Computed values

MgSc3Au2 (space group P4/mmm, no. 123) by LDA (VWN) → electronic density of states near the Fermi level (within about 0.2 eV) 0.988 states/eV per atom
FeAl5 (space group P-62m) by DFT (r2SCAN) → electronic density of states near the Fermi level (within about 0.2 eV) 0.344 states/eV per atom, spin polarization P close to the Fermi level 68.80 %, maximum site-projected spin moment 1.136 Bohr magnetons
Au2AsSe (space group R-3m, no. 166) by HSE12s → electronic density of states near the Fermi level (within about 0.2 eV) 0.366 states/eV per atom, average electron speed at the Fermi level 8.595 10⁵ m/s
Pd3Au2AgPb2 (space group Amm2, no. 38) by hybrid DFT (HSE06) → electronic density of states near the Fermi level (within about 0.2 eV) 0.332 states/eV per atom
Ca2MgCu4Ga3 (space group P-4m2) by DFT (PBEsol) → electronic density of states near the Fermi level (within about 0.2 eV) 0.451 states/eV per atom
IrCoNi2Al4 (space group I4mm, no. 107) by r2SCAN-L → electronic density of states near the Fermi level (within about 0.2 eV) 0.539 states/eV per atom
Ni4HfSi3 (space group Cmm2, no. 35) by DFT (r2SCAN) → electronic density of states near the Fermi level (within about 0.2 eV) 0.476 states/eV per atom
KBaTa2O6 (space group Fm-3m, no. 225) by DFT (r2SCAN) → electronic density of states near the Fermi level (within about 0.2 eV) 0.168 states/eV per atom, G_VRH 118.1 GPa, modulus of elasticity (Hill average) 296.9 GPa, elastic stiffness coefficient c11 409.2 GPa, elastic stiffness coefficient c12 100.6 GPa, elastic stiffness coefficient c44 98.67 GPa
T′-lanthanum copper oxide (space group I4/mmm, no. 139), +3.6% shear, axes [100] and [001] by AM05 → electronic density of states near the Fermi level (within about 0.2 eV) 0.162 states/eV per atom, energy relative to the unstrained structure 2.585 meV/atom, shear stress σs 1.639 GPa
Sr2Au4AgSn3 (space group P-4m2, no. 115) by PBEsol+SOC → electronic density of states near the Fermi level (within about 0.2 eV) 0.363 states/eV per atom
ε-Pu (space group Im-3m) by DFT (LDA) (remark: not the ground state) → electronic density of states near the Fermi level (within about 0.2 eV) 5.763 states/eV per atom, average electron speed at the Fermi level 1.544 10⁵ m/s, spin polarization P close to the Fermi level 77.75 %, maximum site-projected spin moment 4.494 Bohr magnetons
Cu2HgSiSeTe3 (space group Cm, no. 8) by DFT (PBEsol) → electronic density of states near the Fermi level (within about 0.2 eV) 0.031 states/eV per atom
Sc5Co4Pb (space group P4/mmm, no. 123) by DFT (PBEsol) → electronic density of states near the Fermi level (within about 0.2 eV) 0.508 states/eV per atom, spin polarization P close to the Fermi level 7.94 %, G_VRH 40.84 GPa, modulus of elasticity (Hill average) 107.2 GPa, elastic stiffness coefficient c11 189.1 GPa, elastic stiffness coefficient c12 64.03 GPa
BaRu3Cu2 (space group P6/mmm, no. 191) by TM → electronic density of states near the Fermi level (within about 0.2 eV) 1.161 states/eV per atom
Pd4Cu5 (space group I4/mmm) by DFT (r2SCAN) → electronic density of states near the Fermi level (within about 0.2 eV) 0.482 states/eV per atom
Hf4TaC5 (space group I4/m, no. 87) by MS0 → electronic density of states near the Fermi level (within about 0.2 eV) 0.170 states/eV per atom
Hf2Ni4ZnGa (space group P-3m1, no. 164) by DFT (r2SCAN) → electronic density of states near the Fermi level (within about 0.2 eV) 0.612 states/eV per atom
CmSe2 (space group Fm-3m, no. 225) by DFT (PBEsol) → electronic density of states near the Fermi level (within about 0.2 eV) 0.686 states/eV per atom, average electron speed at the Fermi level 3.851 10⁵ m/s, spin polarization P close to the Fermi level 12.39 %, maximum site-projected spin moment 6.439 Bohr magnetons
V3Mn4Ga (space group Pmmm, no. 47) by DFT (PBEsol) → electronic density of states near the Fermi level (within about 0.2 eV) 0.625 states/eV per atom, spin polarization P close to the Fermi level -61.69 %, maximum site-projected spin moment 0.895 Bohr magnetons, magnetocrystalline anisotropy per atom (positive favours an easy axis over an easy plane) -0.002 meV/atom, uniaxial magnetocrystalline anisotropy constant Ku (positive for easy axis) -0.023 MJ/m³, atomic orbital magnetic moment (most magnetic element) 0.019 Bohr magnetons
Cu4Zn3 (space group Immm, no. 71), at 7.5 GPa by DFT (PBEsol) → electronic density of states near the Fermi level (within about 0.2 eV) 0.259 states/eV per atom
PtPd2Au (space group P4/mmm, no. 123), biaxial ε∥ = +2%, (001) plane by WC → electronic density of states near the Fermi level (within about 0.2 eV) 1.504 states/eV per atom, average electron speed at the Fermi level 2.639 10⁵ m/s
HfTi4N5 (space group Immm, no. 71) by rev-vdW-DF2 → electronic density of states near the Fermi level (within about 0.2 eV) 0.417 states/eV per atom
Sc2Hf3N4 (space group P-3m1) by DFT (r2SCAN) → electronic density of states near the Fermi level (within about 0.2 eV) 0.278 states/eV per atom
ThPb (space group R-3m) by r2SCAN+SOC (remark: doubtful) → electronic density of states near the Fermi level (within about 0.2 eV) 0.713 states/eV per atom, average electron speed at the Fermi level 4.937 10⁵ m/s